Q: What does PBEsol ΔSCF on r2SCAN+rVV10 geometries give for a surface Ni atom (bonded to 4 Si, and to In of the adsorbate; level with the adsorbate-free surface's top heavy atom) beside reacted InCl3 (split into In (on Ni) and 3 × Cl (on Si)) on bare (010) surface of NiSi (space group Pnma, b < a and b < c) (coverage 0.89 per nm²) (remark: its lab check passed, but had no case like this; the thin slab distorts; the surface is metastable, as it has a lower form; its calibration, in a metal, may not carry over; other products may be lower)?
A: The Ni 2p3/2 BE (vs. E_F, one-point calibration to experiment) is 853.14 eV.

Task: estimate the RPBE ΔSCF on r2SCAN+rVV10 geometries result for a surface Ni atom (bonded to 6 Al and 4 Ni, and to O of the adsorbate; 0.2 Å below the adsorbate-free surface's top heavy atom) beside intact adsorbed OH on clean (110)-oriented NiAl surface (coverage 1.08 per nm²) (remark: its lab check passed, but had no case like this).
Answer: Ni 2p3/2 BE (vs. E_F, one-point calibration to experiment) 852.28 eV and ΔBE(Ni 2p3/2) vs. the substrate peak -0.59 eV